Simulation summary

Compound  Space group  Case  Theory  Calculated band gap E$_{g}$ [eV]
Li$_{2}$TaNbO$_{6}$  No. 146  R3 ordering, 60% unlike pairs  r2SCAN+rVV10  2.58